Simulation summary

GaCo2 in #139 / r2SCAN meta-GGA / magnetic moment: 1.08 μB/atom
RbSr2F6 in Fmmm / r2SCAN meta-GGA / magnetic moment: 0.11 μB/atom